First-principles data

| formula | space group | method | computed onset above band gap [eV] | onset of direct absorption at 10 per μm [eV] | direct absorption at 589 nm [per μm] | efficiency of an ideal solar cell 0.5 μm thick by direct absorption [%] |
|---|---|---|---|---|---|---|
| trigonal NiGa2Se4 | P-3m1, No. 164 | r²SCAN+rVV10 shifted to the HSE06 gap | 0.40 | 2.12 | 9.4 | 18.9 |
| orthorhombic PbGa2O5 | Cmcm, No. 63 | r²SCAN shifted to the HSE06 gap | 0.68 | 3.43 | 0.00 | 4.7 |
| Cs2PtI4 | I4/mmm | r²SCAN+rVV10 shifted to the HSE06 gap | 0.91 | 3.61 | 0.00 | 2.0 |
| CsRb2OsO4 | I-4m2 | r²SCAN shifted to the HSE06 gap | 0.95 | 4.15 | 0.29 | 4.3 |
| orthorhombic CaFe2(PO4)2(OH) | Pbam, No. 55 | r²SCAN+U shifted to the HSE06 gap | 1.48 | 2.78 | 0.00 | 6.0 |
| Rb2BaHgF8 | P2/m | r²SCAN shifted to the HSE06 gap | 0.00 | 1.92 | 13 | 27.0 |
| C12H15NO4 | P-1 | r²SCAN+rVV10 shifted to the HSE06 gap | 0.23 | 2.63 | 0.00 | 6.3 |
| Fr2Rh3Se4 | Fmmm | r²SCAN+rVV10 shifted to the HSE06 gap | 0.17 | 2.21 | 0.62 | 22.7 |
| rhombohedral Ba2Eu(AsO4)2 | R-3m, No. 166 | r²SCAN shifted to the HSE06 gap | 1.04 | 8.10 | 0.00 | 1.3 |
| trigonal Hf2N2Se | P-3m1, No. 164 | r²SCAN shifted to the HSE06 gap | 1.87 | 3.59 | 0.00 | 1.0 |
| Cd2Zn2TeSe3 | C2 | r²SCAN+rVV10 shifted to the HSE06 gap | 0.07 | 3.20 | 3.5 | 24.8 |
| monoclinic Cs2CeBr4Cl2 | C2/m, No. 12 | r²SCAN+rVV10 shifted to the HSE06 gap | 0.22 | 3.00 | 0.00 | 6.4 |
| NpOBr | R-3m | r²SCAN+rVV10 shifted to the HSE06 gap | 0.11 | 2.44 | 0.00 | 14.8 |
| trigonal Cs3KOs2O8 | P-3m1, No. 164 | r²SCAN shifted to the HSE06 gap | 0.06 | 3.38 | 0.00 | 8.2 |
| trigonal BaRhRuO6 | P312, No. 149 | r²SCAN shifted to the HSE06 gap | 0.22 | 1.26 | 38 | 25.4 |
| PdTeI2 | P-1 | r²SCAN+rVV10 shifted to the HSE06 gap | 0.65 | 1.34 | 55 | 10.6 |